First-principles data

Task: estimate the ωB97M-V//ωB97X-D3(BJ) result for the gas-phase dissociative electron attachment e⁻ + SnH2(tBu) → SnH(tBu)⁻ + H (remark: not checked against measurements).
Answer: reaction threshold energy from thermochemistry at 0 K 0.98 eV

Q: What does PBE0-D3(BJ)//ωB97X-D3(BJ) give for the homogeneous gas-phase protolytic reaction between CoCl2 and N2H4 producing Co(NH2NH)Cl and HCl (remark: the same calculation in ωB97M-V missed its lab check on transition metals' reaction enthalpies)?
A: The enthalpy change from reactants to products at 298 K is 67.1 kJ mol⁻¹.

Task: estimate the HSE06 on r2SCAN+rVV10 geometries result for a T-phase (P42/nmc) Hf0.5Zr0.5O2 (110) film with 6 layers of metal ions and vacuum on both sides (2 O replaced (2 F for each) per 26 Å² surface cell per side, layer-by-layer Hf/Zr ordering, indices of the 3.6 × 3.6 × 5.2 Å bulk cell) (remark: this method missed its lab check; it may have no barrier to the lower form; only metastable; the k-mesh can miss a band edge).
Answer: bulk-referenced ionization potential (average of the two surfaces) 9.09 eV

Task: estimate the r2SCAN ΔSCF result for the complex formed by boron incorporated on the silicon sublattice and phosphorus incorporated on the silicon sublattice (B(Si)–P(Si)) in 4H-SiC (4H polytype, charge 0, on the Si site with 4 C at 1.89 to 1.90 Å and the Si site with 4 C at 1.88 to 1.89 Å, atom: P with 4 C at 1.82 to 1.84 Å, part of the defect) (remark: such values missed their lab check, which had only other elements).
Answer: P 2p XPS chemical shift vs. P on the Si site (q = +1) -0.53 eV, initial-state component of the P 2p XPS chemical shift, referenced to phosphorus substituting for silicon in the +1 charge state -0.52 eV and final-state component of the P 2p CLS (vs. P_Si with q = +1) -0.01 eV

Q: What does PW6B95-D3(BJ)//ωB97X-D3(BJ) give for the gas-phase ligand exchange Al(CH3CH(CH3)O)(CH3)2 + SiH2Cl2 → Al(CH3CH(CH3)O)(CH3)Cl + SiH2ClCH3 (remark: not checked against measurements)?
A: The enthalpy change from reactants to products at 298 K is -81.1 kJ mol⁻¹.

Q: What does B2GP-PLYP-D3(BJ)//ωB97X-D3(BJ) give for the gas-phase electron-impact dissociative ionization MoO2(NH2)2 + e⁻ → O⁺ + MoO(NH2)2 + 2e⁻ (remark: not checked against measurements; a ground state's spin is unsure)?
A: The reaction threshold energy from thermochemistry at 0 K is 20.59 eV.

Q: What does rev-vdW-DF2 on r2SCAN+rVV10 geometries give for one Re atom on a free-standing pristine TiS2 monolayer with the octahedral 1T structure (remark: not checked against measurements)?
A: The permeation barrier across the sheet, referenced to the lowest-energy site is 1.69 eV.

Q: What does HSE06 hybrid DFT give for an oxygen vacancy (V_O) in the vicinity of the β-Ga2O3(-201)/amorphous Al2O3 interface (0.8 Å into the β-Ga2O3 from interface 2, at a site bonded to 3 Ga) (remark: one site in one model; this method missed its lab check)?
A: The isotropic HFCC (69Ga) of the atom with the largest spin population, charge state +1 is 3083.9 MHz.

Task: estimate the r2SCAN + T-matrix and Boltzmann transport result for a substitutional hafnium atom (Hf(C)) in C (Fd-3m) (charge state q = 0) (remark: this method missed its lab check; rough, as it's largely extrapolated to long waves).
Answer: lattice thermal conductivity at 300 K for a defect concentration of 1 × 10²¹ cm⁻³ 64.4 W/(m K)

Q: What does LC-ωPBE-D3(BJ)/SMD//B3LYP-D4 with no outer waters give for the aqueous conversion of [Cu(C10H12N2O8)(H2O)]³⁻ (distorted trigonal bipyramidal, singlet, ligand bound by 2 amine N and 2 carboxyl O) to [Cu(C10H12N2O8)(H2O)]³⁻ (trigonal bipyramidal, singlet, ligand bound by 2 amine N and 2 carboxyl O) (ligand, in any protonation state: ethylenediaminetetraacetate) (remark: not checked against measurements)?
A: The ΔG° at 25 °C is 3.2 kJ mol⁻¹.

Task: estimate the PW6B95-D3(BJ)//ωB97X-D3(BJ) result for the gas-phase reaction HfCp2Cl2 + SiF(OH)(OSiH3)2 → Hf(OSiF(OSiH3)2)Cp2Cl + HCl (second reactant: a molecular model of a silanol beside a fluoride; surface modeled: silica) (remark: not checked against measurements).
Answer: enthalpy change from reactants to products at 298 K -7.4 kJ mol⁻¹

Q: What does r2SCAN meta-GGA give for a Ga atom (bonded to 4 O; to 5 O without the defect; 2.64 Å from the defect) at an O vacancy holding two H (charge +2; as one H on metal and a hydroxyl; the missing O was bonded to 2 Ga and 2 Zn; nearest metals Ga at 1.8 Å, Zn at 2.2 Å, Ga at 2.3 Å, Zn at 2.5 Å and Ga at 3.2 Å) in Ga-Zn-O in the amorphous phase (Ga:Zn at. ratio 5:1) (remark: not checked against measurements; a learned potential made the glass; without the cell's charged background, about 0.2 eV higher per unit of positive charge; with the core hole its sign may differ)?
A: The initial-state ΔBE(Ga 1s) vs. the Ga mean in the defect-free film is -0.07 eV and the Ga 1s BE shift (initial state only, same atom, defective minus pristine) is 0.32 eV.